DFT results

Q: What does r2SCAN with spin–orbit coupling give for GdNaCs2At6 (space group Fm-3m, no. 225)?
A: The total spin magnetisation (μ₀M_spin) is 0.17 T.

Task: estimate the r2SCAN+U+rVV10 result for cobalt tungsten chloride (CoW2Cl10) (space group Cc, no. 9).
Answer: G-modulus 9.6 GPa, elastic modulus 24.4 GPa, Poisson's ratio (μ) 0.27, density ρ 4.09 g/cm³, K 16.3 GPa and universal anisotropy factor AU 1.5

Task: estimate the r2SCAN result for MgPt (space group P4/mmm).
Answer: G-modulus 66.8 GPa, elastic modulus 172 GPa, Poisson's ratio (μ) 0.29, density ρ 11.8 g/cm³, K 137 GPa and universal anisotropy factor AU 0.76

Task: estimate the r2SCAN result for CrCo4Ga3 (space group P4/mmm).
Answer: Cr 3d orbital occupancy per atom 5.1, band center ε_3d − EF of occupied Cr states -2.00 eV, Co 3d orbital occupancy per atom 7.9, band center ε_3d − EF of occupied Co states -1.90 eV, Ga 4s orbital occupancy per atom 1.1 and band center ε_4s − EF of occupied Ga states -7.69 eV